Crystal; Space group; Case; Functional; Result
ZnInAlS4; R3m; (11-20) surface, 4.0 Å film; GGA-PBE; "mean distance to the nearest neighbour 2.350 Å; distance between the film's outermost nuclei 2.597 Å; shortest distance between two atoms 2.229 Å"
ZnNaSb; -; (100) film, about 9 Å thick, with magnesium in place of the outermost zinc; GGA-PBE; "mean distance to the nearest neighbour 2.881 Å; height between the outermost atoms 6.841 Å; distance from a replaced site to the nearest atom of the rest of the film 2.706 Å"